DFT results

ZnPbSeTe, nanosheet, double layer, interlayer rotation 180°, Se at the Te top site
functional: LDA
binding energy of the two layers: 0.100 J/m²